First-principles data

monoclinic CoNa2O4Sn [#10], Pb on the Sn site, 1 of 4 replaced | r2SCAN+rVV10 | substitution energy 2.7 eV
orthorhombic Pd2Ta [#71], Al on the Pd site, 1 of 18 replaced | DFT (r2SCAN) | substitution energy -0.1 eV
tetragonal AlFe6Ge [#123], Si on the Ge site, 1 of 4 replaced | DFT-PBEsol | substitution energy -0.6 eV
ZrCuGeAs [P4/nmm], Ag substituting for Cu, 1 in 8 | MACE-MPA-0 (machine-learned potential) | substitution energy 0.6 eV
AgAlSe2 [P42/m], Si substituting for Al, 1 in 8 | DFT (r2SCAN) | substitution energy 2.9 eV
monoclinic CrF2O2 [#14], vanadium on the Cr site, 1 of 8 replaced | hybrid DFT (HSE06) (remark: doubtful: it includes the strain energy of another functional's geometry) | substitution energy -1.8 eV
orthorhombic inverse perovskite OSiSr3, As on the Si site, 1 of 8 replaced | DFT-PBEsol | substitution energy -1.3 eV
M-NbO4Y, La on the Y site, 1 of 8 replaced | MACE-MPA-0+D3(BJ) (machine-learned potential) | substitution energy 0.2 eV
ZrSn2Se6 [P-3m1], Cl substituting for Se (site 3 of 3), 1 in 24 | PET-OMat-S+D3(BJ) (machine-learned potential) | substitution energy -1.1 eV
monoclinic Hf2Se3Te [#6], Sb on the Se site (site 2 of 3), 1 of 12 replaced | DFT (r2SCAN) (remark: doubtful: it includes the strain energy of another functional's geometry) | substitution energy 2.7 eV
CaCo3B2 [P6/mmm], Lu substituting for Ca, 1 in 6 | hybrid DFT (HSE06) | substitution energy -1.1 eV
cubic GeMn3 [#221], Pt on the Ge site, 1 of 8 replaced | PET-OMat-S (machine-learned potential) | substitution energy 0.2 eV
tetragonal Al7As5P2 [#119], Be on the Al site (site 2 of 4), 1 of 14 replaced | DFT-PBEsol | substitution energy 1.4 eV
monoclinic Ge2Si5Sn5 [#6], Ga on the Sn site (next to 1 Ge and 3 Sn), 1 of 10 replaced | PET-OMat-S (machine-learned potential) | substitution energy -0.3 eV
Y3In4 [R-3], Cd substituting for In (8-fold site), 1 in 16 | r2SCAN+SOC | substitution energy 0.4 eV
FeSi-type AlPt, Ir on the Pt site, 1 of 16 replaced | hybrid DFT (HSE06) | substitution energy 0.8 eV
monoclinic Na5O6Pu [#12], F on the O site (site 1 of 2), 1 of 18 replaced | DFT-PBEsol | substitution energy -1.5 eV
tetragonal AuBi2La [#129], Ag on the Au site, 1 of 8 replaced | DFT (r2SCAN) | substitution energy 0.1 eV
tetragonal V2W [#139], Ti on the vanadium site, 1 of 18 replaced | PET-OMat-S (machine-learned potential) | substitution energy 0.3 eV
4H-SZn, Bi on the S site (site 2 of 2), 1 of 16 replaced | SevenNet-0+D3(BJ) (machine-learned potential) | substitution energy 3.3 eV
SnSb2Te4 [R-3m], Pt substituting for Sn, 1 in 4 | MACE-MPA-0 (machine-learned potential) (remark: doubtful: it includes the strain energy of another functional's geometry) | substitution energy 0.6 eV
trigonal S8Sn3Ta [#164], Se on the S site (site 4 of 4), 1 of 24 replaced | r2SCAN+D3(BJ) | substitution energy 0.3 eV
trigonal CInTiV [#164], Zn on the In site, 1 of 8 replaced | MACE-MPA-0 (machine-learned potential) | substitution energy 0.1 eV
beta-AuTi3 [#223], Ni on the Ti site, 1 of 24 replaced | DFT-PBEsol | substitution energy 0.3 eV
trigonal Cd8SSe3Te4 [#156], Cl on the Se site (site 2 of 3), 1 of 9 replaced | hybrid DFT (HSE06) (remark: doubtful: it includes the strain energy of another functional's geometry) | substitution energy 0.7 eV
KCd2F5 [Immm], O substituting for F (3-fold site), 1 in 20 | hybrid DFT (HSE06) | substitution energy 3.8 eV
CaRhP [P213], S substituting for P, 1 in 8 | TM (remark: doubtful: it includes the strain energy of another functional's geometry) | substitution energy -0.2 eV
monoclinic Au3Ni [#12], Mn on the Ni site, 1 of 8 replaced | BEEF-vdW (remark: doubtful: it includes the strain energy of another functional's geometry) | substitution energy -0.6 eV
orthorhombic Pb6S5Se [#47], As on the S site (site 3 of 3), 1 of 10 replaced | hybrid DFT (HSE06) (remark: doubtful: it includes the strain energy of another functional's geometry) | substitution energy 1.9 eV
GaS [R-3m], Ge substituting for S, 1 in 14 | SevenNet-l3i5 (machine-learned potential) (remark: doubtful: it includes the strain energy of another functional's geometry) | substitution energy 2.5 eV
Nb8As3P5 [Amm2], O substituting for P (site 4 of 4), 1 in 10 | DFT-PBEsol | substitution energy -0.1 eV
hexagonal Al3Cu2Y [#191], Ca on the Y site, 1 of 6 replaced | hybrid DFT (HSE06) | substitution energy 0.8 eV